RuIr4(121) (I4/m) by RPBE (remark: on (121), next to Ir and Ru) -> barrier to splitting adsorbed N2 in RPBE 2.54 eV, barrier to splitting gaseous N2 in RPBE 2.28 eV, energy of N2's fragments side by side in RPBE 0.37 eV, transition-state energy for splitting N2 in RPBE 2.282 eV
Pu3InN(111) (Pm-3m) by RPBE (remark: on (111), next to Pu) -> barrier to splitting adsorbed N2 in RPBE 0.73 eV, barrier to splitting gaseous N2 in RPBE 0.21 eV, transition-state energy for splitting N2 in RPBE 0.206 eV
Sc12ZrAl3(001) (P4/mmm) by RPBE (remark: on the Sc side of (001), next to Sc and Zr) -> barrier to splitting adsorbed N2 in RPBE 0.52 eV, energy of N2's fragments side by side in RPBE -6.31 eV, transition-state energy for splitting N2 in RPBE -2.719 eV
La2Rh2Au(041) (Cmmm) by RPBE (remark: on (041), next to La and Rh) -> barrier to splitting adsorbed N2 in RPBE 2.60 eV, barrier to splitting gaseous N2 in RPBE 2.48 eV, transition-state energy for splitting N2 in RPBE 2.48 eV